Crystal  Symmetry  System  Functional  Result
Ca2PbZr3O9  Pnma  temperature: 300  Boltzmann equation in r2SCAN  κl,avg (300 K, phonon BTE, r2SCAN) 1.89 W/m·K; smallest principal value of the lattice thermal conductivity tensor at 300 K from the Boltzmann transport equation with r²SCAN 1.68 W/m·K; max/min LTC anisotropy at 300 K (DFT-r2SCAN + BTE) 1.21; mode-averaged phonon linewidth normalized by frequency at 300 K with the r2SCAN meta-GGA 4.0 %; off-diagonal share of κ_lat at 300 K with the r2SCAN meta-GGA 47 %
lanthanum bismuth hafnium oxide LaBiHf₂O₇  #78  temperature: 300  Boltzmann equation in r2SCAN  κl,avg (300 K, phonon BTE, r2SCAN) 1.02 W/m·K; smallest principal value of the lattice thermal conductivity tensor at 300 K from the Boltzmann transport equation with r²SCAN 0.98 W/m·K; max/min LTC anisotropy at 300 K (DFT-r2SCAN + BTE) 1.13; mode-averaged phonon linewidth normalized by frequency at 300 K with the r2SCAN meta-GGA 6.8 %; off-diagonal share of κ_lat at 300 K with the r2SCAN meta-GGA 64 %
W2SeS3  P-6m2  temperature: 300  Boltzmann equation in r2SCAN+D4  κl,avg (300 K, phonon BTE, r2SCAN) 98.56 W/m·K; smallest principal value of the lattice thermal conductivity tensor at 300 K from the Boltzmann transport equation with r²SCAN 0.99 W/m·K; lattice thermal conductivity anisotropy κ_max/κ_min at 300 K (dispersion-corrected r2SCAN) 148.4; mean phonon Γ/ω (r2SCAN+vdW, 300 K) 0.2 %; Wigner coherence term as a fraction of the total lattice thermal conductivity at 300 K (r2SCAN, Boltzmann transport) 0.00 %
Ruddlesden-Popper SrLa2Al2O7  I4/mmm  temperature: 300  Boltzmann equation in r2SCAN  κl,avg (300 K, phonon BTE, r2SCAN) 8.42 W/m·K; lattice thermal conductivity along the least conductive direction at 300 K (r2SCAN) 6.70 W/m·K; max/min LTC anisotropy at 300 K (DFT-r2SCAN + BTE) 1.38; mean phonon Γ/ω at 300 K (r2SCAN BTE) 2.11 %; Wigner coherence term as a fraction of the total lattice thermal conductivity at 300 K (r2SCAN, Boltzmann transport) 8.18 %